With DFT (r2SCAN), we obtain for one impact of a neutral 25 eV He atom on clean (100)-oriented tungsten surface (incident along the normal, on a line that passes 0.81 Å from W at the top and 1.67 Å from W 1.5 Å below the top, slab at 0 K, at the moment of the greatest force on the projectile) (remark: not checked against measurements; one trajectory, not a mean) a potential energy (relative to the slab at rest and the projectile far away) of 21.65 eV.